DFT results

a near-interface C vacancy at nitrided SiO₂ on the polar faces of 4H-SiC (1.3 Å into the 4H-SiC from interface 1, the Si face, (0001), of 4H-SiC against nitrided SiO2, at a site bonded to 4 Si) was studied in TASK (remark: one site in one model; the defect moves or rebonds away from this site; the same calculation in HSE06 missed its lab check), where its Hubbard U of the defect level, U_eff, with q = +1 as the middle charge state equals 0.12 eV and its Hubbard U of the defect level, U_eff, with q = 0 as the middle charge state equals 1.11 eV. an N vacancy near the interface of Si3N4 on GaN(1-100) (3.4 Å into the GaN from interface 2, at a site bonded to 4 Ga) was studied in DFT-r2SCAN (remark: one site in one model; the same calculation in HSE06 missed its lab check), where its Hubbard U of the defect level, U_eff, with q = 0 as the middle charge state equals 0.20 eV. a Si vacancy near the SiO₂/Si(111) interface (1.9 Å into the Si from interface 1, at a site bonded to 4 Si) was studied in DFT-r2SCAN (remark: one site in one model; a nearby site is lower; a lower state of another sort isn't counted; the same calculation in HSE06 missed its lab check), where its Hubbard U of the defect level, U_eff, with q = 0 as the middle charge state equals 0.82 eV. Within DFT-r2SCAN, interstitial H near the interface of amorphous Al2O3 on bixbyite In2O3(001) (0.9 Å into the bixbyite In2O3 from interface 1, bonded to 1 O at charge +1, bonded to 1 Al + 1 In at charge -1) (remark: one site in one model; includes a wider rearrangement of the stack; its depth differs with its charge; the same calculation in HSE06 missed its lab check) is found to have a Hubbard U of the defect level, U_eff, with q = 0 as the middle charge state of -3.89 eV. a Si vacancy near the Si₂N₂O/Si(001) interface (3.5 Å into the Si from interface 2, at a site bonded to 4 Si) was studied in TASK (remark: one site in one model; a nearby site is lower; a lower state of another sort isn't counted; includes a wider rearrangement of the stack; the carrier is trapped on other atoms nearby; its rebonding leaves an atom further out short of a bond; not converged with the cell's size; the same calculation in HSE06 missed its lab check), where its Hubbard U of the defect level, U_eff, with q = 0 as the middle charge state equals 0.39 eV. Within HISS, N replacing O near the interface of SiO₂ on the polar Al₀.₂₅Ga₀.₇₅N surfaces (5.5 Å into the amorphous SiO2 from interface 2, the N face, (000-1), of Al0.25Ga0.75N against SiO2, at a site bonded to 2 Si) (remark: one site in one model; its depth differs with its charge; the same calculation in HSE06 missed its lab check) is found to have a Hubbard U of the defect level, U_eff, with q = 0 as the middle charge state of 0.59 eV. Within DFT-HSE06, interstitial carbon near the 4H-SiC(0001)/Al₂O₃ interface (0.6 Å into the amorphous Al2O3 from interface 2, the C face, (000-1), of 4H-SiC against Al2O3, bonded to 1 C + 1 O at charge +2, bonded to 1 Al + 1 C + 1 O at charge -4) (remark: one site in one model; includes a wider rearrangement of the stack; not converged with the cell's size; this method missed its lab check) is found to have a Hubbard U of the defect level, U_eff, with q = -1 as the middle charge state of -1.76 eV, a Hubbard U of the defect level, U_eff, with q = -2 as the middle charge state of 0.90 eV and a Hubbard U of the defect level, U_eff, with q = -3 as the middle charge state of -0.65 eV. Within TASK, O-vacancy defect near the interface between HfO₂ and Ge(001) (1.1 Å into the amorphous HfO2 from interface 2, the lower (001) face of Ge against HfO2, at a site bonded to 1 Ge + 1 Hf) (remark: one site in one model; includes a wider rearrangement of the stack; a nearby site is lower; a lower state of another sort isn't counted; not converged with the cell's size; the same calculation in HSE06 missed its lab check) is found to have a Hubbard U of the defect level, U_eff, with q = -1 as the middle charge state of -0.57 eV. O interstitial in amorphous In-Ga-Zn-O (In:Ga:Zn = 2:1:3) (at a site where it rests at charge 0 as a peroxide ion, with O bonded to Ga at 1.91 Å, In at 2.38 Å, and O bonded to Zn at 2.01 Å, Zn at 2.02 Å, Zn at 2.15 Å) was studied in DFT-r2SCAN (remark: a learned potential made the glass; not checked against measurements, and a related check on crystals missed; a single hole may be bound too weakly; one site in one model; includes a lasting rearrangement of the glass), where its effective Hubbard correlation energy U of the defect equals -0.27 eV. Within HISS, substitutional N on the O site near the interface of Al₂O₃ on Al₀.₂₅Ga₀.₇₅N(0001) (1.7 Å into the amorphous Al2O3 from interface 2, the N face, (000-1), of Al0.25Ga0.75N against Al2O3, at a site bonded to 3 Al) (remark: one site in one model; the defect moves or rebonds away from this site; the same calculation in HSE06 missed its lab check) is found to have a Hubbard U of the defect level, U_eff, with q = 0 as the middle charge state of 1.07 eV. Within HISS, an Al vacancy near the interface of pseudomorphic Al0.5Ga0.5N on GaN(0001) (3.5 Å into the Al0.5Ga0.5N from interface 2, the N face, (000-1), of GaN against Al0.5Ga0.5N, at a site bonded to 4 N) (remark: one site in one model; the defect moves or rebonds away from this site; not converged with the cell's size; the same calculation in HSE06 missed its lab check) is found to have a Hubbard U of the defect level, U_eff, with q = +3 as the middle charge state of 0.92 eV. V_O defect in the interface region of a-ZrO₂ on a-SiO₂ (5.7 Å into the amorphous ZrO2 from interface 2, at a site bonded to 3 Zr) was studied in HISS (remark: one site in one model; the same calculation in HSE06 missed its lab check), where its Hubbard U of the defect level, U_eff, with q = 0 as the middle charge state equals 1.25 eV and its Hubbard U of the defect level, U_eff, with q = -1 as the middle charge state equals 0.16 eV. Within TASK, V_O near the orthorhombic HfO₂(100)/amorphous SiO₂ interface (0.6 Å into the amorphous SiO2 from interface 1, at a site bonded to 1 Hf + 1 Si) (remark: one site in one model; the same calculation in HSE06 missed its lab check) is found to have a Hubbard U of the defect level, U_eff, with q = +1 as the middle charge state of -1.86 eV and a Hubbard U of the defect level, U_eff, with q = 0 as the middle charge state of 3.02 eV. V_N defect in the interface region of a-Al₂O₃ on a-Si₃N₄ (1.2 Å into the amorphous Si3N4 from interface 2, at a site bonded to 3 Si) was studied in DFT-HSE06 (remark: one site in one model; the defect moves or rebonds away from this site; this method missed its lab check), where its Hubbard U of the defect level, U_eff, with q = 0 as the middle charge state equals -0.30 eV. an O vacancy near the interface of amorphous SiO₂ on monolayer MoS₂ (7.5 Å into the amorphous SiO2 from interface 1, at a site bonded to 2 Si) was studied in r2SCAN+rVV10 (remark: one site in one model; includes a wider rearrangement of the stack; not converged with the cell's size; the same calculation in HSE06 missed its lab check), where its Hubbard U of the defect level, U_eff, with q = +1 as the middle charge state equals -2.68 eV. interstitial O atom in the vicinity of the a-Al₂O₃/a-InGa₃Zn₂O₈ interface (2.4 Å into the amorphous Al2O3 from interface 1, bonded to 3 Al + 1 O at charge 0, bonded to 4 Al at charge -2) was studied in DFT-r2SCAN (remark: one site in one model; the same calculation in HSE06 missed its lab check), where its Hubbard U of the defect level, U_eff, with q = -1 as the middle charge state equals -0.18 eV.